Computed values

Formula, Symmetry, Case, Theory, (0/+1) defect level above the top of the valence band [eV], (0/+1) defect level below the bottom of the conduction band [eV]
BaCuSF (barium copper sulfur fluoride), P4/nmm, substitutional Mn on the Cu site, DFT-HSE06, 2.31, 0.46